Computed values

r2SCAN run on amorphous In-Ga-Zn oxide (In:Ga:Zn = 3:2:1), In atom (bonded to 5 O and 1 H; to 6 O without the defect; 2.23 Å from the defect) at an O vacancy holding two H (charge +2; as one H on metal and a hydroxyl; the missing O was bonded to 3 In and 1 Ga; nearest metals In at 2.1 Å, In at 2.2 Å, Ga at 2.4 Å, In at 2.4 Å and Ga at 3.7 Å) (remark: such values missed their lab check, which had only other elements; a learned potential made the glass) finished: indium-115 quadrupolar coupling C_Q = 194 MHz, asymmetry parameter η of the electric field gradient tensor = 0.84
LAK on r2SCAN geometries run on amorphous In-Ga oxide (In:Ga = 1:2), In atom (bonded to 6 O; 3.79 Å from the defect) at interstitial H (charge -1; as H on metal; nearest metals In at 1.9 Å, In at 2.0 Å, Ga at 3.2 Å, Ga at 3.2 Å and In at 3.5 Å) (remark: such values missed their lab check, which had only other elements; a learned potential made the glass; usually not the lowest form at this charge; includes a lasting rearrangement of the glass) finished: indium-115 quadrupolar coupling C_Q = -243 MHz
r2SCAN run on amorphous phase of In-Ga-Zn-O with 10:1:1 cation stoichiometry, In atom (bonded to 6 O; 3.49 Å from the defect) at interstitial H (charge -1; as a hydroxyl; nearest metals In at 2.6 Å, In at 2.6 Å, In at 2.8 Å, In at 2.9 Å and Zn at 2.9 Å) (remark: such values missed their lab check, which had only other elements; a learned potential made the glass; metals trap two of the electrons, and in HSE06 such forms are almost never as stable as charge +1; includes a lasting rearrangement of the glass; the sign means little, as η is near 1) finished: indium-115 quadrupolar coupling C_Q = -140 MHz, asymmetry parameter η of the electric field gradient tensor = 0.98
r2SCAN with semicore states run on non-crystalline In-Zn oxide of metal composition In:Zn = 5:1, In atom (bonded to 4 O at 2.03 to 2.14 Å), defect-free, melt-quenched sample 5 (remark: such values missed their lab check, which had only other elements; a learned potential made the glass) finished: indium-115 quadrupolar coupling C_Q = 307 MHz
r2SCAN run on amorphous phase of In-Ga-Zn-O with 3:1:1 cation stoichiometry, In atom (bonded to 6 O; to 5 O without the defect; 3.07 Å from the defect) at an O vacancy holding one H (charge +1; as H on metal; the missing O was bonded to 4 In; nearest metals In at 2.1 Å, In at 2.3 Å, In at 2.3 Å, In at 2.5 Å and In at 3.1 Å) (remark: such values missed their lab check, which had only other elements; a learned potential made the glass) finished: indium-115 quadrupolar coupling C_Q = 213 MHz, asymmetry parameter η of the electric field gradient tensor = 0.76
HSE06 on r2SCAN geometries run on non-crystalline In-Ga oxide of metal composition In:Ga = 2:1, In atom (with a share of the trapped electrons; neighbours O at 2.07, 2.16, 2.33 and 2.63 Å; nearest metal In at 2.94 Å; 2.13 Å from the defect) at interstitial H (charge -1; as a hydroxyl; nearest metals In at 2.1 Å, In at 2.4 Å, In at 2.4 Å, In at 2.7 Å and In at 2.8 Å) (remark: such values missed their lab check, which had only other elements; a learned potential made the glass; the structure isn't a minimum in HSE06; it may ionize in a larger cell; metals trap two of the electrons, and in HSE06 such forms are almost never as stable as charge +1; the sign means little, as η is near 1) finished: indium-115 quadrupolar coupling C_Q = 325 MHz, asymmetry parameter η of the electric field gradient tensor = 0.90
LAK on r2SCAN geometries run on amorphous In-Ga-Zn oxide (In:Ga:Zn = 5:1:6), In atom (bonded to 5 O; 3.56 Å from the defect) at an O vacancy with one H 2.0 Å away (charge -1; as H on metal; the missing O was bonded to 1 In, 1 Ga and 1 Zn; the metals nearest to the vacant site are Zn at 1.6 Å, Ga at 1.7 Å, In at 2.3 Å, Zn at 3.4 Å and In at 3.4 Å) (remark: such values missed their lab check, which had only other elements; a learned potential made the glass; it may ionize in a larger cell; metals trap two of the electrons, and in HSE06 such forms are almost never as stable as charge +1) finished: indium-115 quadrupolar coupling C_Q = 147 MHz
LAK on r2SCAN geometries run on amorphous In-Ga oxide (In:Ga = 1:1), In atom (bonded to 5 O at 2.09 to 2.20 Å), defect-free, quenched sample 6 (remark: such values missed their lab check, which had only other elements; a learned potential made the glass) finished: indium-115 quadrupolar coupling C_Q = 177 MHz
r2SCAN with semicore states run on non-crystalline In-Zn oxide of metal composition In:Zn = 2:1, In atom (bonded to 5 O at 2.11 to 2.30 Å), defect-free, melt-quenched sample 4 (remark: such values missed their lab check, which had only other elements; a learned potential made the glass; the sign means little, as η is near 1) finished: indium-115 quadrupolar coupling C_Q = 268 MHz
LAK on r2SCAN geometries run on amorphous phase of In-Ga-Zn-O with 1:1:4 cation stoichiometry, In atom (bonded to 4 O and 1 H; to 4 O without the defect; 2.06 Å from the defect) at interstitial H (charge -1; as H on metal; nearest metals In at 1.8 Å, In at 2.1 Å, Zn at 2.2 Å, Zn at 2.4 Å and Zn at 3.2 Å) (remark: such values missed their lab check, which had only other elements; a learned potential made the glass; usually not the lowest form at this charge) finished: indium-115 quadrupolar coupling C_Q = -138 MHz
LAK on r2SCAN geometries run on amorphous phase of In-Ga-Zn-O with 2:3:1 cation stoichiometry, In atom (bonded to 5 O; to 6 O without the defect; 2.85 Å from the defect) at interstitial H (charge +1; as a hydroxyl; nearest metals Ga at 2.5 Å, In at 2.7 Å, In at 2.9 Å, Zn at 3.1 Å and Ga at 3.1 Å) (remark: such values missed their lab check, which had only other elements; a learned potential made the glass) finished: indium-115 quadrupolar coupling C_Q = 278 MHz
HSE06 on r2SCAN geometries run on non-crystalline In-Zn oxide of metal composition In:Zn = 1:3, In atom (with a share of the trapped electrons; neighbours O at 2.14, 2.20, 2.21 and 2.38 Å; nearest metal Zn at 2.81 Å; 1.89 Å from the defect) at an O vacancy with one H 2.2 Å away (charge -1; as H on metal; the missing O was bonded to 1 In and 3 Zn; the metals nearest to the vacant site are Zn at 1.6 Å, In at 1.9 Å, Zn at 2.1 Å, Zn at 2.2 Å and Zn at 3.2 Å) (remark: such values missed their lab check, which had only other elements; a learned potential made the glass; the structure isn't a minimum in HSE06; it may ionize in a larger cell; metals trap two of the electrons, and in HSE06 such forms are almost never as stable as charge +1) finished: indium-115 quadrupolar coupling C_Q = -255 MHz, asymmetry parameter η of the electric field gradient tensor = 0.03